InPt$_{6}$Mg$_{5}$ [Immm] by r2SCAN → calculated band gap with SOC 0.00 eV
Sc$_{8}$CTe$_{3}$S$_{3}$ [R$\bar{3}$m] by HSE06 → calculated band gap with SOC 0.00 eV
PbCl3 [Pmmn] by HSE06 → calculated band gap with SOC 0.00 eV
UOBr [R$\bar{3}$m] by r2SCAN+rVV10 → calculated band gap with SOC 0.00 eV
Mn2H2I7 [P1] by r2SCAN+U+rVV10 → calculated band gap with SOC 0.00 eV
RhPd$_{2}$Sb [P4/mmm] by HSE06 → calculated band gap with SOC 0.00 eV
Rb2Cu2MnTe4 [C2/m] by r2SCAN+rVV10 → calculated band gap with SOC 0.00 eV
Hf$_{3}$Te$_{2}$ [I4/mmm] by HSE06 → calculated band gap with SOC 0.00 eV
Sn$_{2}$AgSc [P4/mmm] by r2SCAN → calculated band gap with SOC 0.00 eV
Fe$_{8}$Ta$_{3}$Zr [R3m] by r2SCAN → calculated band gap with SOC 0.00 eV
InLa$_{4}$Te$_{2}$Se [P2/m] by r2SCAN+rVV10 → calculated band gap with SOC 0.00 eV
La2PtBr2 [R-3m] by HSE06 → calculated band gap with SOC 0.30 eV
PtLaBaTe$_{3}$ [Cmcm] by r2SCAN+rVV10 → calculated band gap with SOC 0.00 eV
Sn$_{2}$Nb$_{4}$C [Pbam] by r2SCAN → calculated band gap with SOC 0.00 eV
ZnPt$_{6}$Mg$_{5}$ [Cmmm] by r2SCAN → calculated band gap with SOC 0.00 eV
PtRhBa$_{6}$ [Amm2] by r2SCAN+rVV10 → calculated band gap with SOC 0.00 eV
InSn3I8 [R-3m] by r2SCAN+rVV10 → calculated band gap with SOC 0.00 eV
Y2ZnTe [Cmcm] by r2SCAN+rVV10 → calculated band gap with SOC 0.00 eV
Au4InBi [Cmcm] by HSE06 → calculated band gap with SOC 0.00 eV
Ta2MoPt [P4/mmm] by r2SCAN → calculated band gap with SOC 0.00 eV
Y6Bi3SbTe2 [C2/m] by r2SCAN+rVV10 → calculated band gap with SOC 0.00 eV
PdIrTi$_{6}$ [I4/mmm] by r2SCAN → calculated band gap with SOC 0.00 eV
Sn$_{2}$Ti$_{4}$CO [P$\bar{3}$m1] by r2SCAN → calculated band gap with SOC 0.00 eV
CuPtZrSi$_{2}$ [I$\bar{4}$m2] by r2SCAN → calculated band gap with SOC 0.00 eV
Hf$_{15}$SrO$_{31}$ [P1] by HSE06 → calculated band gap with SOC 4.80 eV
Hf2Pd3Ag [P4mm] by r2SCAN → calculated band gap with SOC 0.00 eV
BiAg$_{2}$BaP [P4/nmm] by HSE06 → calculated band gap with SOC 0.00 eV
Pt$_{4}$YSrSi$_{4}$ [P4mm] by r2SCAN → calculated band gap with SOC 0.00 eV
BiAuAg$_{2}$ [P4/mmm] by r2SCAN → calculated band gap with SOC 0.00 eV
Ag$_{2}$Te$_{2}$Se [P$\bar{1}$] by r2SCAN+rVV10 → calculated band gap with SOC 0.00 eV
Au$_{2}$Ag$_{4}$Mg [P1] by r2SCAN → calculated band gap with SOC 0.00 eV
InHf$_{4}$N [P2/m] by r2SCAN → calculated band gap with SOC 0.00 eV